| Crystal | Symmetry | Case | Functional | Remark | ΔH_f [eV/atom] | expt. |
|---|---|---|---|---|---|---|
| magnesium zinc oxide Mg₅ZnO₆ | P31m, No. 157 | - | MACE-MPA-0 (machine-learned potential) | - | -2.57 | - |
| Bi₂SeS₂ | Pm, No. 6 | - | PET-OMat-S+D3(BJ) (machine-learned potential) | - | -0.43 | - |
| CdHgSeTe | R3m, No. 160 | - | PET-MAD-S 1.6 (machine-learned potential) | - | -0.45 | - |
| FeCo₄ intermetallic | C2/m, No. 12 | - | PET-OMat-S (machine-learned potential) | - | 0.02 | - |
| GaIn₃Se₂S₂ | P3m1, No. 156 | - | LDA | - | -0.56 | - |
| strontium zirconium tin oxide Sr₂ZrSnO₆ | Fm-3m, No. 225 | - | r²SCAN | - | -3.02 | - |
| cesium hydrogen fluoride (CsHF₂) | I4/mcm, No. 140 | - | r²SCAN | doubtful: it includes the strain energy of another functional's geometry | -2.39 | formation enthalpy = -923.8 kJ/mol (single crystal, 298 K) |
| GaIn₄Sb₃As₂ | Cm, No. 8 | - | WC | doubtful: it includes the strain energy of another functional's geometry | -0.12 | - |
| HfTa3Se5O3 | Pmm2 | - | r²SCAN | doubtful: it includes the strain energy of another functional's geometry | -1.59 | - |
| lithium copper sulfide LiCuS | P4₂/mmc, No. 131 | - | PBE+D3 | doubtful: it includes the strain energy of another functional's geometry | -0.82 | - |
| zirconium triselenide (ZrSe₃) | P2₁/m, No. 11 | isolated sheet, 1L | r2SCAN+rVV10 | doubtful: it includes the strain energy of another functional's geometry | -1.19 | - |
| ordered W₀.₅Mo₀.₅Te₂ | Pmma, No. 51 | - | LDA | doubtful: it includes the strain energy of another functional's geometry | -0.19 | - |
| cobalt nickel boride CoNiB₂ | Amm2, No. 38 | - | PBE | - | -0.31 | - |
| Ca₃SSe₂ | P-6m2, No. 187 | - | revPBE+D3(BJ) | doubtful: it includes the strain energy of another functional's geometry | -2.12 | - |
| hafnium tin oxide HfSnO₄ | I4₁/amd, No. 141 | - | LAK | - | -2.72 | - |
| 2H-tantalum disulphide | - | isolated sheet, 1L | LDA | - | -1.26 | - |